First-principles data

## AsNbO4 in P-1, Sn substituting for As, 1 in 6
r²SCAN+rVV10 results
unit-cell edge length a: 5.135 Å
cell length b: 5.151 Å
cell parameter along the c axis: 6.544 Å
average distance from the impurity site to the 3 nearest atoms: 2.024 Å
relative change in mean atomic volume: -3.018 %